First-principles data

rSCAN run on Li2CrTe2 [P-4m2, tetragonal] finished: net magnetic moment μ = 0.80 Bohr magnetons per atom
r²SCAN+rVV10 run on InNbO4 [I-4m2, tetragonal] (remark: doubtful: it includes the strain energy of another functional's geometry) finished: ΔHf = -2.50 eV atom⁻¹
DFT-PBEsol run on CuCrO2 [C2/m, monoclinic], ε_biax = -0.5% in the (001) plane (remark: doubtful) finished: hole eff. mass (directional harmonic avg.) = 2.550 m₀
DFT (LDA) run on CuZnO2 [Pmma] finished: mean atomic volume = 11.5 Å³ per atom
DFT-PBEsol run on SnTiO3 [Pm-3m, cubic], lattice parameters set to SnZrO3 values finished: νH = 0.242, longitudinal sound speed in the polycrystalline material = 5.447 km s⁻¹, speed of sound (shear waves, polycrystal) = 3.179 km s⁻¹, elastic Debye temperature θD = 434.9 K
DFT-PBEsol run on WS2, sheet (remark: without LO-TO splitting) finished: maximum zone-center phonon frequency (no LO-TO splitting) = 438 cm^-1
PET-OMAD-S (machine-learned potential) run on In3GaAsSb3 [Pmm2, orthorhombic] (remark: without LO-TO splitting) finished: maximum zone-center phonon frequency (no LO-TO splitting) = 205 cm^-1
MACE-MPA-0 (machine-learned potential) run on Sb2Ga3As5 [Cm, monoclinic] (remark: doubtful: the cells may differ in a second way, such as a distortion that only some of them made, so their differences needn't come from the stated change) finished: mean atomic volume = 26.7 Å³ per atom
DFT-PBE run on anatase-type SnO2 [I41/amd] finished: theoretical band gap = 1.06 eV [measured: SnO2 (rutile, P42/mnm): band gap = 3.5 eV]
DFT-PBE run on Cu2SO4, sheet finished: ionization potential = 5.48 eV
DFT-r2SCAN run on TlCuTiN2 [P-4m2, tetragonal] finished: mean atomic volume = 16.5 Å³ per atom
PET-OMat-S (machine-learned potential) run on LaBiIn2O6 [P-3m1, trigonal], ε_biax = -2.4% in the (0001) plane finished: mean atomic volume = 15.6 Å³ per atom
DFT-PBE run on La2Zr2O7 [Fd-3m], +4.5% uniaxial strain along [001] finished: conduction-band effective mass = 0.90 m₀
Stillinger-Weber (force field) run on wurtzite ZnS [P63mc, hexagonal], ε_biax = -3.6% in the (11-20) plane finished: E(ε) − E(0) = 20.32 meV/atom, mean in-plane normal stress in the tension-positive convention = -5.257 GPa
PBE+D3(BJ) run on Mo2Ta2S7Se [P3m1, trigonal] finished: ΔHf = -1.03 eV atom⁻¹
PBE+D4 run on ordered In0.5Ga0.5N [R-3m, rhombohedral] (remark: without LO-TO splitting) finished: maximum zone-center phonon frequency (no LO-TO splitting) = 565 cm^-1
DFT-PBEsol run on chalcopyrite ZnSiAs2 [I-42d] finished: theoretical Eg^dir = 1.030 eV [measured: smallest direct gap = 2.13 eV (chalcopyrite, 298 K)]
DFT-r2SCAN run on W2MoTi3Si3 [I4mm, tetragonal] finished: theoretical band gap = 0.00 eV
PW91 run on MgLiSn [F-43m, cubic] finished: ΔHf = -0.12 eV atom⁻¹
PET-MAD-S 1.6 (machine-learned potential) run on CuTlSn2P4 [I-4] finished: Hill-averaged shear modulus GH = 32.97 GPa, VRH Young's modulus = 85.17 GPa, single-crystal elastic constant C11 = 94.47 GPa, single-crystal elastic constant C12 = 54.51 GPa, single-crystal elastic constant C13 = 55.19 GPa, single-crystal elastic constant C33 = 94.77 GPa
WC run on SnSeTe, sheet finished: DOS near EF (about ±0.2 eV) = 0.657 states/eV per atom
PET-OMAD-S (machine-learned potential) run on NbZr3O8 [I4/mmm, tetragonal] finished: mean atomic volume = 10.6 Å³ per atom
DFT-PBEsol run on HfSi [Cmmm] finished: crystallographic density Dx = 10.09 g/cm³, average nearest-neighbor distance = 2.716 Å, lattice constant a = 3.858 Å, cell parameter along the b axis = 4.608 Å, c lattice constant = 3.825 Å, ⟨d⟩ from the Hf site to its 12 NNs = 2.905 Å [measured: HfSi (FeB type, Pnma): density = 10.27 g/cm³]
non-SCC DFTB (tight binding) run on SiO2 [P1], +2% biaxial strain in the (001) plane finished: E(ε) − E(0) = 3.901 meV/atom, mean in-plane normal stress in the tension-positive convention = 2.086 GPa